Relaxed structures from a DFT study of La on Al's site next to interstitial O in Al2O3 (R-3c)

They can include metastable forms and reference structures, such as a clean host or a free molecule. Learned potentials proposed many of the starting structures, and made any amorphous part.

A periodic cell (Al75LaO115), relaxed in DD-r2SCAN (32.2% exact exchange):
191
Lattice="4.7188 10.8976 -4.2966 7.0782 -9.5354 -4.2966 -11.797 -1.3622 -4.2966" pbc="T T T"
O -0.722 -1.478 -11.816
O 1.638 0.112 -11.839
O -0.887 1.367 -11.843
Al 0.003 -0.006 -10.987
Al 0.02 -2.726 -10.503
Al -2.332 1.372 -10.507
Al 2.355 1.359 -10.503
O 0.912 -4.094 -9.662
O -1.612 -2.835 -9.668
O 3.067 -2.83 -9.679
O -3.919 -1.278 -9.697
O 0.73 -1.252 -9.684
O 5.43 -1.24 -9.678
O -1.429 -0.002 -9.685
O 3.27 0.006 -9.678
O 0.721 1.248 -9.691
O -3.943 1.254 -9.671
O 5.433 1.257 -9.676
O -1.626 2.843 -9.682
O 3.078 2.829 -9.678
O -3.783 4.086 -9.663
O 0.915 4.078 -9.675
O -1.636 5.342 -9.658
O -1.639 -5.317 -9.648
O -3.804 -4.068 -9.647
Al 4.708 2.722 -8.859
Al 0.002 -5.45 -8.824
Al -4.741 -5.413 -8.802
Al -2.327 -1.369 -8.833
Al 2.357 -1.361 -8.839
Al 7.068 -1.34 -8.838
Al -4.674 2.72 -8.828
Al -0.004 2.718 -8.841
Al -2.362 6.803 -8.823
Al 2.343 -4.081 -8.356
Al -4.681 -0.03 -8.359
Al -0.004 0.003 -8.366
Al 9.451 0.001 -8.368
Al -2.349 4.097 -8.354
Al -4.742 8.158 -8.35
Al -4.718 -8.137 -8.333
Al -2.353 -4.095 -8.348
Al 4.71 0.01 -8.348
Al 2.36 4.064 -8.338
O 3.802 -1.376 -7.551
O 1.631 -0.129 -7.552
O -0.764 1.474 -7.564
O 1.4 2.699 -7.568
O 6.245 2.693 -7.563
O -0.92 -9.537 -7.536
O -3.078 -8.288 -7.536
O -5.452 -6.695 -7.495
O -0.731 -6.723 -7.54
O 1.44 -5.458 -7.523
O -3.272 -5.443 -7.502
O -5.451 -4.211 -7.509
O -0.718 -4.215 -7.518
O 3.955 -4.179 -7.507
O -3.042 -2.635 -7.51
O 1.627 -2.621 -7.527
O 6.332 -2.584 -7.518
O -5.498 -1.464 -7.55
O -0.905 -1.367 -7.528
O 8.52 -1.325 -7.524
O -3.066 -0.124 -7.525
O 6.364 -0.107 -7.538
O -5.374 1.496 -7.526
O 4.002 1.496 -7.514
O 8.757 1.478 -7.536
O -3.251 2.742 -7.513
O -5.436 3.976 -7.51
O -0.735 3.985 -7.521
O 4.034 3.962 -7.522
O 8.733 3.98 -7.527
O 1.633 5.54 -7.512
O -7.787 5.561 -7.514
O -3.09 5.565 -7.522
O -5.629 6.8 -7.506
O -0.932 6.813 -7.519
O -3.097 8.077 -7.54
O -7.343 -0.151 -7.441
Al -7.078 -6.807 -6.677
Al -2.362 -6.811 -6.678
Al 2.358 -6.811 -6.686
Al -4.667 -2.772 -6.684
Al -0.004 -2.74 -6.687
Al 4.702 -2.709 -6.683
Al 9.45 -2.646 -6.677
Al 2.307 1.325 -6.676
Al 7.167 1.317 -6.691
Al -6.978 1.42 -6.667
Al -2.364 1.351 -6.693
Al -4.718 5.447 -6.679
Al 4.724 5.446 -6.686
Al -0.023 5.458 -6.683
Al -2.359 9.536 -6.684
Al 4.959 2.725 -6.303
Al 2.351 -9.52 -6.204
Al -4.723 -5.466 -6.194
Al 0 -5.459 -6.206
Al 4.675 -5.409 -6.205
Al -6.972 -1.381 -6.191
Al -2.366 -1.384 -6.214
Al 2.354 -1.374 -6.22
Al 7.086 -1.365 -6.21
Al -4.684 2.738 -6.209
Al -0.033 2.717 -6.22
Al -9.489 2.814 -6.161
Al -2.379 6.825 -6.207
Al 2.347 6.822 -6.218
Al 7.072 6.763 -6.206
O -8.728 -1.444 -5.46
O 3.14 0.072 -5.466
O -8.558 1.331 -5.465
O 0.771 1.262 -5.481
O 2.606 2.875 -5.531
O 3.097 -8.056 -5.377
O 0.915 -6.821 -5.379
O 5.614 -6.792 -5.365
O -1.633 -5.58 -5.368
O 3.069 -5.557 -5.37
O -8.718 -3.996 -5.368
O -3.996 -3.997 -5.367
O 0.716 -4 -5.371
O 5.424 -3.964 -5.36
O -1.457 -2.755 -5.385
O -6.153 -2.747 -5.359
O 3.26 -2.727 -5.366
O -3.986 -1.492 -5.355
O 0.697 -1.522 -5.4
O 5.451 -1.486 -5.383
O -1.685 0.096 -5.382
O 5.796 1.304 -5.417
O -3.805 1.368 -5.369
O -6.345 2.616 -5.372
O -1.654 2.621 -5.366
O -4.001 4.205 -5.366
O 5.535 4.243 -5.408
O 0.622 4.263 -5.374
O -1.495 5.481 -5.361
O 3.281 5.484 -5.368
O 0.697 6.73 -5.39
O 5.443 6.698 -5.366
O 3.067 8.28 -5.365
O 0.905 9.549 -5.379
O 7.766 -5.52 -5.288
O -6.313 0.115 -5.298
O 3.837 2.464 -5.029
Al -0.072 -0.073 -4.591
Al 4.789 0.005 -4.59
Al 4.725 -8.173 -4.535
Al -2.363 -4.109 -4.536
Al 2.344 -4.093 -4.53
Al -9.441 -0.007 -4.522
Al -4.688 -0.006 -4.517
Al -2.38 4.1 -4.53
Al 2.225 4.314 -4.491
Al 4.704 8.147 -4.519
Al 2.384 -6.811 -4.076
Al -4.728 -2.732 -4.057
Al -0.022 -2.744 -4.059
Al 4.705 -2.716 -4.058
Al -2.359 1.373 -4.066
Al 4.733 5.437 -4.063
Al -0.071 5.5 -4.055
Al -7.052 1.343 -4.049
La 2.342 1.392 -3.541
O -0.861 -1.312 -3.257
O 1.646 -5.367 -3.229
O -0.925 -4.105 -3.226
O 3.804 -4.088 -3.218
O -3.109 -2.862 -3.221
O 1.619 -2.917 -3.213
O -5.437 -1.257 -3.211
O 3.981 -1.237 -3.234
O 1.225 -0.399 -3.211
O -3.283 0.014 -3.22
O -5.437 1.258 -3.202
O -0.702 1.254 -3.233
O -3.091 2.839 -3.221
O 1.378 3.266 -3.16
O -0.998 4.147 -3.203
O 3.757 4.12 -3.194
O 1.604 5.531 -3.241
Al 2.357 -1.488 -2.36
Al -2.421 -1.381 -2.395
Al -0.127 2.796 -2.344
Al -0.053 -0.087 -1.919
O 0.76 1.463 -1.177
O -1.648 -0.112 -1.079
O 0.9 -1.402 -1.023

A periodic cell (Al75LaO115, charge -2), relaxed in DD-r2SCAN (32.2% exact exchange):
191
Lattice="4.7188 10.8976 -4.2966 7.0782 -9.5354 -4.2966 -11.797 -1.3622 -4.2966" pbc="T T T"
O -0.718 -1.464 -11.866
O 1.675 0.126 -11.784
O -0.892 1.359 -11.838
Al -0.006 -0.019 -10.976
Al 0.017 -2.748 -10.558
Al -2.361 1.348 -10.501
Al 2.356 1.349 -10.489
O -1.647 -5.338 -9.654
O -3.814 -4.091 -9.65
O -1.624 -2.819 -9.672
O 3.095 -2.829 -9.656
O 0.719 -1.256 -9.678
O -3.999 -1.237 -9.669
O 5.434 -1.243 -9.669
O -1.443 -0.01 -9.675
O 3.276 -0.006 -9.67
O 0.721 1.248 -9.684
O -3.994 1.273 -9.684
O 5.438 1.255 -9.676
O -1.638 2.836 -9.689
O 3.08 2.806 -9.678
O -3.8 4.083 -9.666
O 0.911 4.065 -9.681
O -1.629 5.333 -9.662
O 0.927 -4.099 -9.649
Al -4.73 -5.426 -8.808
Al -0.005 -5.445 -8.833
Al -2.365 -1.367 -8.761
Al 2.348 -1.369 -8.824
Al 7.064 -1.352 -8.82
Al -4.721 2.728 -8.837
Al -0.001 2.713 -8.844
Al 4.716 2.717 -8.83
Al -2.325 6.811 -8.825
Al -2.345 -4.086 -8.357
Al -4.704 -0.009 -8.36
Al 9.381 -0.035 -8.361
Al -2.352 4.107 -8.366
Al 2.355 4.06 -8.352
Al -4.715 -8.152 -8.345
Al 2.333 -4.086 -8.347
Al -0.004 -0.01 -8.348
Al 4.699 0.003 -8.345
Al -4.714 8.111 -8.204
O -0.693 -4.249 -7.562
O -3.072 -2.636 -7.559
O -3.097 -0.084 -7.565
O -0.742 1.511 -7.594
O -0.9 -9.538 -7.541
O -3.074 -8.292 -7.543
O -5.447 -6.706 -7.504
O -0.728 -6.739 -7.543
O -3.272 -5.453 -7.505
O 1.454 -5.483 -7.532
O -5.449 -4.21 -7.503
O 3.958 -4.184 -7.503
O 1.631 -2.622 -7.528
O 6.325 -2.609 -7.515
O -5.522 -1.444 -7.53
O -0.905 -1.353 -7.477
O 3.802 -1.38 -7.536
O -7.361 -0.09 -7.525
O 1.641 -0.11 -7.533
O 6.319 -0.098 -7.515
O -5.38 1.51 -7.521
O 3.987 1.479 -7.523
O 8.713 1.477 -7.517
O 1.437 2.717 -7.528
O 6.164 2.721 -7.526
O -3.267 2.768 -7.538
O -5.439 3.98 -7.519
O -0.728 3.991 -7.54
O 4.005 3.975 -7.546
O 8.72 3.971 -7.525
O 1.622 5.533 -7.524
O -3.074 5.568 -7.513
O -0.921 6.814 -7.523
O -3.058 8.085 -7.521
O 8.437 -1.311 -7.43
O -7.766 5.521 -7.446
O -5.59 6.782 -7.435
Al -2.389 1.387 -6.784
Al -7.076 -6.822 -6.684
Al -2.353 -6.822 -6.686
Al 2.359 -6.818 -6.676
Al -4.628 -2.753 -6.686
Al 4.706 -2.72 -6.681
Al 9.449 -2.649 -6.697
Al -6.985 1.432 -6.668
Al 7.077 1.359 -6.683
Al -4.71 5.44 -6.659
Al -0.02 5.446 -6.683
Al 4.702 5.446 -6.696
Al -2.334 9.549 -6.669
Al 0.001 -2.786 -6.634
Al 2.353 1.362 -6.613
Al 2.378 -9.539 -6.199
Al -4.714 -5.461 -6.201
Al 0.005 -5.464 -6.21
Al 4.677 -5.42 -6.199
Al -6.943 -1.351 -6.222
Al 2.351 -1.378 -6.218
Al 7.08 -1.359 -6.185
Al -0.027 2.73 -6.231
Al 4.709 2.735 -6.215
Al -9.495 2.819 -6.214
Al -4.697 2.753 -6.213
Al -2.36 6.818 -6.194
Al 2.3 6.799 -6.176
Al 7.081 6.771 -6.203
Al -2.224 -1.367 -5.97
O -1.497 -2.965 -5.574
O -1.672 0.332 -5.558
O -8.659 -1.37 -5.522
O -8.558 1.337 -5.475
O 0.831 1.323 -5.46
O 3.079 -8.058 -5.362
O 0.912 -6.829 -5.377
O 5.617 -6.807 -5.365
O -1.635 -5.627 -5.381
O 3.074 -5.565 -5.357
O -8.66 -4.012 -5.351
O -3.999 -3.999 -5.359
O 0.752 -4.035 -5.402
O 5.427 -3.975 -5.354
O -6.13 -2.723 -5.36
O 3.27 -2.733 -5.361
O 0.724 -1.516 -5.41
O 5.452 -1.494 -5.368
O 3.155 0.06 -5.439
O -3.829 1.408 -5.372
O 5.66 1.369 -5.398
O -6.355 2.625 -5.38
O -1.65 2.705 -5.381
O 3.073 2.689 -5.43
O -3.998 4.21 -5.369
O 0.695 4.22 -5.396
O 5.443 4.203 -5.37
O 3.278 5.44 -5.396
O -1.476 5.463 -5.367
O 0.641 6.688 -5.385
O 5.432 6.71 -5.371
O 0.887 9.543 -5.365
O 7.767 -5.542 -5.315
O -3.944 -1.472 -5.336
O -6.301 0.132 -5.328
O 2.815 8.016 -5.014
Al 4.594 8.246 -4.775
Al -0.115 -0.024 -4.673
Al 4.782 -0.014 -4.585
Al 2.338 4.14 -4.582
Al 4.706 -8.181 -4.525
Al -2.33 -4.14 -4.547
Al 2.318 -4.09 -4.534
Al -9.412 -0.015 -4.514
Al -4.68 0.021 -4.515
Al -2.375 4.124 -4.525
Al 2.354 -6.82 -4.058
Al 4.703 -2.729 -4.052
O -1.303 -1.246 -4.083
Al -7.047 1.351 -4.055
Al -2.355 1.417 -4.119
Al -0.012 5.474 -4.054
Al 4.71 5.481 -4.054
Al -4.699 -2.728 -4.049
Al -0.057 -2.57 -3.794
La 2.311 1.294 -3.493
O -0.715 1.246 -3.259
O 1.644 5.48 -3.251
O 1.638 -5.373 -3.208
O -0.934 -4.125 -3.248
O 3.816 -4.103 -3.216
O -3.097 -2.875 -3.191
O 1.672 -2.914 -3.186
O -5.427 -1.252 -3.217
O 3.981 -1.225 -3.234
O 1.1 -0.483 -3.191
O -3.292 0.062 -3.224
O -5.443 1.259 -3.205
O -3.087 2.85 -3.216
O 1.397 3.203 -3.202
O -0.98 4.144 -3.2
O 3.78 4.069 -3.238
Al -2.287 -1.352 -2.552
Al -0.131 2.767 -2.368
Al 2.388 -1.478 -2.281
O -0.55 -1.899 -2.153
Al -0.006 -0.165 -1.763
O 0.767 1.44 -1.162
O -1.677 -0.097 -1.069
O 1.13 -1.305 -0.853

A periodic cell (Al75LaO115, charge +1, net moment 1 μB), relaxed in r2SCAN:
191
Lattice="4.7594 10.9914 -4.332 7.1392 -9.6175 -4.332 -11.8986 -1.3739 -4.332" pbc="T T T"
O -0.727 -1.493 -11.913
O 1.654 0.109 -11.936
O -0.892 1.378 -11.94
Al 0.002 -0.009 -11.083
Al 0.019 -2.75 -10.583
Al -2.351 1.385 -10.592
Al 2.374 1.366 -10.587
O 3.097 -2.855 -9.757
O -3.965 -1.286 -9.773
O 0.736 -1.263 -9.764
O 5.476 -1.251 -9.759
O -1.443 -0.001 -9.762
O 3.298 0.006 -9.752
O -3.983 1.261 -9.754
O 0.73 1.258 -9.766
O 5.48 1.265 -9.764
O -1.639 2.865 -9.755
O 3.103 2.852 -9.763
O 0.925 4.112 -9.752
O -1.654 -5.361 -9.721
O -3.839 -4.099 -9.721
O 0.921 -4.129 -9.742
O -1.628 -2.857 -9.745
O -3.824 4.111 -9.741
O -1.654 5.384 -9.735
Al 4.751 2.749 -8.975
Al -4.783 -5.457 -8.874
Al 0.004 -5.493 -8.895
Al -2.351 -1.381 -8.906
Al 2.377 -1.38 -8.915
Al 7.132 -1.348 -8.915
Al -4.71 2.735 -8.891
Al 0 2.741 -8.917
Al -2.381 6.862 -8.898
Al -4.763 -8.204 -8.392
Al -2.374 -4.128 -8.407
Al 2.364 -4.115 -8.42
Al -4.719 -0.025 -8.427
Al -0.011 -0.003 -8.441
Al 4.756 0.002 -8.424
Al 9.535 -0.002 -8.437
Al -2.366 4.132 -8.418
Al 2.382 4.106 -8.418
Al -4.787 8.217 -8.408
O 6.32 2.703 -7.654
O -0.928 -9.622 -7.599
O -3.106 -8.362 -7.599
O -5.5 -6.75 -7.553
O -0.738 -6.78 -7.603
O -3.303 -5.489 -7.562
O 1.454 -5.503 -7.585
O -5.501 -4.244 -7.569
O -0.723 -4.248 -7.576
O 3.992 -4.213 -7.567
O -3.072 -2.652 -7.571
O 1.646 -2.641 -7.586
O 6.379 -2.6 -7.578
O -5.558 -1.466 -7.613
O -0.914 -1.378 -7.59
O 3.832 -1.377 -7.601
O 8.591 -1.334 -7.584
O -3.09 -0.122 -7.587
O 1.639 -0.138 -7.614
O 6.419 -0.107 -7.603
O -5.421 1.509 -7.587
O -0.752 1.487 -7.613
O 4.04 1.511 -7.574
O 8.84 1.489 -7.599
O 1.435 2.727 -7.617
O -3.275 2.763 -7.574
O -5.485 4.004 -7.576
O -0.732 4.018 -7.581
O 4.071 3.984 -7.585
O 8.811 4.012 -7.589
O -7.862 5.608 -7.572
O -3.116 5.611 -7.582
O 1.65 5.587 -7.575
O -5.681 6.85 -7.568
O -0.94 6.873 -7.582
O -3.125 8.146 -7.605
O -7.411 -0.124 -7.542
Al 2.322 1.309 -6.78
Al 7.243 1.317 -6.754
Al -2.379 1.364 -6.75
Al -7.14 -6.868 -6.732
Al -2.383 -6.868 -6.74
Al 2.381 -6.868 -6.75
Al -4.709 -2.792 -6.741
Al 0.001 -2.758 -6.745
Al 4.74 -2.732 -6.737
Al 9.526 -2.661 -6.721
Al -7.031 1.44 -6.706
Al -4.758 5.49 -6.734
Al -0.018 5.511 -6.742
Al 4.755 5.49 -6.749
Al -2.377 9.614 -6.747
Al 5.033 2.717 -6.429
Al 2.376 -9.602 -6.258
Al 0.002 -5.498 -6.256
Al 4.716 -5.454 -6.252
Al -2.383 -1.393 -6.263
Al 2.382 -1.378 -6.262
Al 7.145 -1.38 -6.261
Al -4.718 2.762 -6.252
Al -0.035 2.758 -6.274
Al 7.131 6.812 -6.253
Al -2.398 6.881 -6.257
Al 2.364 6.881 -6.269
Al -4.765 -5.512 -6.24
Al -7.033 -1.39 -6.249
Al -9.571 2.834 -6.179
O -8.802 -1.447 -5.521
O 3.178 0.127 -5.503
O -8.632 1.34 -5.508
O 0.836 1.32 -5.514
O 5.824 1.322 -5.474
O 2.672 2.915 -5.547
O 5.558 4.237 -5.451
O 3.129 -8.123 -5.43
O 0.925 -6.875 -5.431
O 5.665 -6.853 -5.41
O -1.645 -5.628 -5.411
O 3.096 -5.601 -5.413
O -8.794 -4.035 -5.411
O -4.032 -4.029 -5.412
O 0.724 -4.028 -5.412
O 5.469 -3.997 -5.401
O -6.208 -2.767 -5.408
O -1.465 -2.774 -5.427
O 3.288 -2.739 -5.402
O -4.019 -1.501 -5.403
O 0.711 -1.519 -5.445
O 5.498 -1.499 -5.427
O -6.372 0.12 -5.358
O -1.679 0.105 -5.432
O -3.831 1.378 -5.414
O -6.397 2.64 -5.413
O -1.661 2.645 -5.408
O -4.034 4.241 -5.41
O 0.646 4.298 -5.415
O -1.502 5.523 -5.405
O 3.297 5.514 -5.405
O 5.483 6.731 -5.406
O 0.703 6.786 -5.431
O 3.095 8.346 -5.408
O 0.915 9.631 -5.426
O 7.831 -5.572 -5.328
O 3.895 2.622 -5.068
Al 4.768 -8.246 -4.576
Al -2.385 -4.14 -4.579
Al 2.364 -4.126 -4.567
Al -0.065 -0.067 -4.623
Al -4.728 -0.006 -4.561
Al 4.839 -0.009 -4.629
Al -2.401 4.133 -4.568
Al 4.742 8.213 -4.556
Al -9.523 -0.011 -4.549
Al 2.217 4.393 -4.471
Al 2.416 -6.868 -4.117
Al -4.768 -2.754 -4.09
Al -0.025 -2.769 -4.089
Al 4.746 -2.744 -4.086
Al -7.112 1.355 -4.074
Al -2.376 1.385 -4.097
Al 4.768 5.496 -4.079
Al -0.091 5.559 -4.084
La 2.347 1.373 -3.483
O -0.867 -1.323 -3.282
O 4.013 -1.238 -3.265
O -3.307 0.013 -3.252
O -0.694 1.263 -3.268
O 1.655 -5.427 -3.246
O -0.935 -4.143 -3.249
O 3.832 -4.125 -3.241
O -3.136 -2.888 -3.248
O 1.629 -2.95 -3.234
O -5.483 -1.266 -3.244
O 1.235 -0.418 -3.235
O -5.482 1.268 -3.234
O -3.113 2.865 -3.249
O 1.403 3.286 -3.183
O -1.002 4.183 -3.229
O 3.785 4.164 -3.211
O 1.595 5.587 -3.244
Al 2.38 -1.517 -2.374
Al -2.443 -1.395 -2.42
Al -0.13 2.821 -2.363
Al -0.058 -0.1 -1.925
O 0.773 1.466 -1.195
O -1.662 -0.116 -1.088
O 0.911 -1.422 -1.03

A periodic cell (Al75LaO115), relaxed in r2SCAN:
191
Lattice="4.7594 10.9914 -4.332 7.1392 -9.6175 -4.332 -11.8986 -1.3739 -4.332" pbc="T T T"
O -0.728 -1.49 -11.913
O 1.652 0.113 -11.935
O -0.896 1.379 -11.94
Al 0.003 -0.006 -11.08
Al 0.02 -2.749 -10.587
Al -2.353 1.384 -10.591
Al 2.375 1.37 -10.588
O 3.094 -2.855 -9.758
O -3.954 -1.289 -9.776
O 0.735 -1.263 -9.763
O 5.477 -1.25 -9.758
O -1.442 -0.002 -9.765
O 3.298 0.006 -9.758
O -3.978 1.265 -9.751
O 0.727 1.259 -9.771
O 5.48 1.268 -9.756
O -1.64 2.868 -9.761
O 3.104 2.854 -9.757
O 0.923 4.114 -9.754
O -1.654 -5.363 -9.727
O -3.837 -4.103 -9.727
O 0.92 -4.129 -9.742
O -1.627 -2.86 -9.748
O -3.816 4.122 -9.742
O -1.651 5.388 -9.737
Al -4.782 -5.46 -8.877
Al 0.002 -5.497 -8.898
Al -2.348 -1.381 -8.909
Al 2.378 -1.373 -8.914
Al 7.13 -1.352 -8.913
Al -4.716 2.744 -8.903
Al -0.004 2.742 -8.916
Al 4.748 2.745 -8.936
Al -2.383 6.862 -8.897
Al -4.759 -8.207 -8.399
Al -2.373 -4.131 -8.415
Al 2.363 -4.116 -8.422
Al -4.722 -0.031 -8.425
Al -0.005 0.003 -8.433
Al 4.75 0.009 -8.415
Al 9.532 0.001 -8.435
Al -2.369 4.132 -8.421
Al 2.38 4.099 -8.405
Al -4.783 8.228 -8.416
O -0.928 -9.62 -7.597
O -3.104 -8.359 -7.597
O -5.499 -6.752 -7.556
O -0.737 -6.781 -7.602
O -3.301 -5.489 -7.563
O 1.453 -5.505 -7.585
O -0.724 -4.251 -7.58
O -5.498 -4.247 -7.571
O 3.99 -4.215 -7.569
O -3.069 -2.657 -7.572
O 1.641 -2.644 -7.589
O 6.387 -2.607 -7.579
O -5.547 -1.476 -7.611
O -0.914 -1.379 -7.59
O 3.835 -1.388 -7.614
O 8.593 -1.337 -7.587
O -3.092 -0.126 -7.587
O 1.645 -0.131 -7.615
O 6.419 -0.108 -7.6
O -5.423 1.509 -7.589
O -0.771 1.487 -7.627
O 4.036 1.509 -7.576
O 8.831 1.491 -7.598
O 1.412 2.723 -7.631
O 6.298 2.717 -7.624
O -3.28 2.765 -7.576
O -5.483 4.011 -7.572
O -0.741 4.018 -7.583
O 4.069 3.997 -7.585
O 8.807 4.014 -7.589
O -7.854 5.61 -7.575
O -3.117 5.613 -7.583
O 1.647 5.588 -7.575
O -5.677 6.859 -7.567
O -0.94 6.871 -7.581
O -3.123 8.146 -7.602
O -7.411 -0.154 -7.499
Al -2.385 1.363 -6.751
Al -7.14 -6.866 -6.734
Al -2.382 -6.869 -6.735
Al 2.378 -6.869 -6.743
Al -4.708 -2.795 -6.742
Al -0.004 -2.763 -6.744
Al 4.743 -2.733 -6.74
Al 9.531 -2.669 -6.734
Al 2.327 1.335 -6.734
Al 7.228 1.328 -6.747
Al -7.04 1.432 -6.723
Al -4.759 5.494 -6.736
Al -0.022 5.505 -6.74
Al 4.765 5.494 -6.743
Al -2.379 9.617 -6.741
Al 4.998 2.75 -6.355
Al 2.372 -9.602 -6.253
Al 0 -5.505 -6.254
Al 4.716 -5.455 -6.254
Al -2.387 -1.395 -6.263
Al 2.374 -1.388 -6.27
Al 7.147 -1.377 -6.259
Al -0.034 2.74 -6.27
Al -4.725 2.762 -6.259
Al 7.133 6.822 -6.255
Al -2.399 6.884 -6.256
Al 2.367 6.882 -6.266
Al -4.764 -5.512 -6.243
Al -7.034 -1.393 -6.238
Al -9.569 2.835 -6.207
O 2.621 2.906 -5.586
O -8.802 -1.458 -5.502
O 3.166 0.069 -5.514
O -8.631 1.344 -5.507
O 0.778 1.273 -5.528
O 5.844 1.315 -5.46
O 5.581 4.28 -5.454
O 3.123 -8.125 -5.421
O 0.923 -6.88 -5.423
O 5.663 -6.85 -5.409
O -1.647 -5.627 -5.412
O 3.096 -5.605 -5.414
O -8.793 -4.03 -5.413
O -4.03 -4.03 -5.411
O 0.723 -4.034 -5.415
O 5.471 -3.998 -5.404
O -6.206 -2.77 -5.403
O -1.469 -2.778 -5.429
O 3.288 -2.751 -5.41
O -4.02 -1.504 -5.399
O 0.703 -1.534 -5.444
O 5.498 -1.498 -5.428
O -1.699 0.097 -5.426
O -3.837 1.379 -5.414
O -6.4 2.638 -5.416
O -1.669 2.643 -5.41
O -4.036 4.241 -5.411
O 0.629 4.299 -5.418
O -1.507 5.527 -5.404
O 3.31 5.533 -5.412
O 0.702 6.788 -5.434
O 5.49 6.756 -5.41
O 3.094 8.352 -5.409
O 0.914 9.631 -5.423
O 7.833 -5.568 -5.331
O -6.368 0.116 -5.341
O 3.879 2.475 -5.06
Al 4.766 -8.243 -4.574
Al -2.383 -4.144 -4.576
Al 2.365 -4.129 -4.569
Al -0.071 -0.071 -4.63
Al -9.522 -0.007 -4.562
Al -4.728 -0.006 -4.557
Al 4.827 0.003 -4.629
Al -2.4 4.134 -4.57
Al 4.745 8.218 -4.559
Al 2.247 4.351 -4.527
Al 2.405 -6.87 -4.107
Al -4.768 -2.755 -4.088
Al -0.022 -2.767 -4.09
Al 4.745 -2.741 -4.09
Al -7.112 1.354 -4.08
Al -2.379 1.385 -4.097
Al -0.071 5.547 -4.087
Al 4.773 5.485 -4.094
La 2.363 1.406 -3.58
O 1.66 -5.412 -3.256
O -0.933 -4.14 -3.252
O -0.866 -1.322 -3.284
O 4.016 -1.249 -3.26
O -0.709 1.265 -3.26
O 1.617 5.577 -3.269
O 3.837 -4.124 -3.244
O -3.135 -2.886 -3.247
O 1.634 -2.94 -3.24
O -5.483 -1.268 -3.237
O 1.237 -0.397 -3.236
O -3.311 0.014 -3.247
O -5.483 1.269 -3.228
O -3.118 2.863 -3.248
O 1.394 3.292 -3.184
O -1.006 4.181 -3.229
O 3.79 4.159 -3.219
Al 2.379 -1.498 -2.381
Al -2.44 -1.392 -2.417
Al -0.126 2.818 -2.365
Al -0.052 -0.085 -1.932
O 0.765 1.475 -1.185
O -1.662 -0.113 -1.087
O 0.908 -1.413 -1.031
